Calculated properties

| Compound | Symmetry | System | Functional | Remark | top zone-centre optical mode [1/cm] |
|---|---|---|---|---|---|
| AlEuGe | P-6m2 | - | MACE-MPA-0 (machine-learned potential) | without LO-TO splitting | 330 |
| SnSi7 | Pm | - | GFN1-xTB (tight binding) | without LO-TO splitting | 467 |
| Ge2PBr | - | two-dimensional structure, -1% biaxial strain in its plane | PBEsol | without LO-TO splitting | 375 |
| BiRbCs2F6 | Fm-3m | - | PET-OMAD-S (machine-learned potential) | without LO-TO splitting | 455 |